Computed values

| formula | symmetry | functional | result |
|---|---|---|---|
| Pb2(SO4)F2 | C2/c | r²SCAN | average Bader volume per Pb atom 20.5 Å³; average Bader volume per S atom 3.5 Å³; average Bader volume per O atom 14.6 Å³; average Bader volume per F atom 13.8 Å³ |
| Y2GeO5 | Pnma | r²SCAN | average Bader volume per Y atom 12.4 Å³; average Bader volume per Ge atom 7.3 Å³; average Bader volume per O atom 14.5 Å³ |
| Ca2Ni6BP | R-3m | r²SCAN | average Bader volume per Ca atom 12.8 Å³; average Bader volume per Ni atom 14.2 Å³; average Bader volume per B atom 8.6 Å³; average Bader volume per P atom 17.2 Å³ |
| K5NpF9 | Cmc21 | r²SCAN+U | average Bader volume per K atom 18.9 Å³; average Bader volume per Np atom 15.2 Å³; average Bader volume per F atom 15.9 Å³ |
| Gd5Co2O12 | P1 | r²SCAN+U | average Bader volume per Gd atom 14.4 Å³; average Bader volume per Co atom 6.7 Å³; average Bader volume per O atom 13.4 Å³ |
| YCuGa6 | P4/mmm | r²SCAN | average Bader volume per Y atom 17.4 Å³; average Bader volume per Cu atom 14.5 Å³; average Bader volume per Ga atom 18.5 Å³ |
| KMgFe(PO4)2 | P21/c | r²SCAN+U | average Bader volume per K atom 20.3 Å³; average Bader volume per Mg atom 4.7 Å³; average Bader volume per Fe atom 8.6 Å³; average Bader volume per P atom 2.8 Å³; average Bader volume per O atom 15.9 Å³ |
| TiTaSe4 | C2/m | r²SCAN+rVV10 | average Bader volume per Ti atom 9.6 Å³; average Bader volume per Ta atom 13.3 Å³; average Bader volume per Se atom 27.5 Å³ |
| La3Pd2In3 | C2/m | r²SCAN | average Bader volume per La atom 24.8 Å³; average Bader volume per Pd atom 23.6 Å³; average Bader volume per In atom 30.6 Å³ |
| Sc4PdPtCu2 | R-3m | r²SCAN | average Bader volume per Sc atom 10.9 Å³; average Bader volume per Pd atom 26.2 Å³; average Bader volume per Pt atom 29.1 Å³; average Bader volume per Cu atom 20.0 Å³ |
| Ag7IrF12 | P-1 | r²SCAN | average Bader volume per Ag atom 17.3 Å³; average Bader volume per Ir atom 11.8 Å³; average Bader volume per F atom 12.3 Å³ |
| CaCo2(PO4)2 | C2/c | r²SCAN+U | average Bader volume per Ca atom 12.1 Å³; average Bader volume per Co atom 10.4 Å³; average Bader volume per P atom 2.8 Å³; average Bader volume per O atom 14.9 Å³ |
| LaIrSbO | P4/nmm | r²SCAN | average Bader volume per La atom 19.9 Å³; average Bader volume per Ir atom 22.2 Å³; average Bader volume per Sb atom 24.7 Å³; average Bader volume per O atom 13.6 Å³ |
| La5Pt2 | C2/c | r²SCAN | average Bader volume per La atom 30.2 Å³; average Bader volume per Pt atom 35.3 Å³ |
| YAu2O4 | C2/c | r²SCAN | average Bader volume per Y atom 12.2 Å³; average Bader volume per Au atom 16.0 Å³; average Bader volume per O atom 11.4 Å³ |
| C28H28Cl6Fe2N4O2S2 | P-1 | r²SCAN+rVV10 | average Bader volume per Cl atom 30.6 Å³ |
| Hf3WAl8 | R3m | r²SCAN | average Bader volume per Hf atom 16.6 Å³; average Bader volume per W atom 24.2 Å³; average Bader volume per Al atom 15.4 Å³ |
| La4AuSe3 | P2/c | r²SCAN+rVV10 | average Bader volume per La atom 23.4 Å³; average Bader volume per Au atom 37.1 Å³; average Bader volume per Se atom 32.9 Å³ |
| Y4CuGe8 | Pmm2 | r²SCAN | average Bader volume per Y atom 15.7 Å³; average Bader volume per Cu atom 14.6 Å³; average Bader volume per Ge atom 23.6 Å³ |
| TiRu4Sn3 | I4/mmm | r²SCAN | average Bader volume per Ti atom 9.5 Å³; average Bader volume per Ru atom 17.8 Å³; average Bader volume per Sn atom 15.3 Å³ |
| BaCuSi2O6 | I4/mmm | r²SCAN | average Bader volume per Ba atom 24.9 Å³; average Bader volume per Cu atom 12.1 Å³; average Bader volume per Si atom 2.8 Å³; average Bader volume per O atom 15.9 Å³ |
| Sr5MgGa4 | P4/mmm | r²SCAN | average Bader volume per Sr atom 21.9 Å³; average Bader volume per Mg atom 43.4 Å³; average Bader volume per Ga atom 38.3 Å³ |
| CsPaS3 | Pm-3m | r²SCAN+rVV10 | average Bader volume per Cs atom 35.1 Å³; average Bader volume per Pa atom 18.7 Å³; average Bader volume per S atom 30.8 Å³ |
| MgMnF4 | P21/c | r²SCAN+U | average Bader volume per Mg atom 4.5 Å³; average Bader volume per Mn atom 10.1 Å³; average Bader volume per F atom 14.3 Å³ |
| Y3Pd2Si3 | Cmcm | r²SCAN | average Bader volume per Y atom 15.5 Å³; average Bader volume per Pd atom 22.4 Å³; average Bader volume per Si atom 21.9 Å³ |
| MgCoB | P4/nmm | r²SCAN | average Bader volume per Mg atom 6.1 Å³; average Bader volume per Co atom 11.9 Å³; average Bader volume per B atom 16.6 Å³ |
| Zr2Ni2Zn | Immm | r²SCAN | average Bader volume per Zr atom 15.1 Å³; average Bader volume per Ni atom 16.8 Å³; average Bader volume per Zn atom 15.5 Å³ |
| BaMg2Ag3 | Cmcm | r²SCAN | average Bader volume per Ba atom 30.9 Å³; average Bader volume per Mg atom 8.3 Å³; average Bader volume per Ag atom 34.3 Å³ |
| InAlN2 | I-42d | r²SCAN | average Bader volume per In atom 14.6 Å³; average Bader volume per Al atom 3.9 Å³; average Bader volume per N atom 16.2 Å³ |
| Cs2ReIBr5 | I4mm | r²SCAN+rVV10 | average Bader volume per Cs atom 37.0 Å³; average Bader volume per Re atom 15.3 Å³; average Bader volume per I atom 42.8 Å³; average Bader volume per Br atom 36.4 Å³ |
| BaZrMoN4 | P21/m | r²SCAN | average Bader volume per Ba atom 26.8 Å³; average Bader volume per Zr atom 11.6 Å³; average Bader volume per Mo atom 11.3 Å³; average Bader volume per N atom 17.1 Å³ |
| BaMg2Ga | Cmcm | r²SCAN | average Bader volume per Ba atom 32.9 Å³; average Bader volume per Mg atom 17.2 Å³; average Bader volume per Ga atom 50.1 Å³ |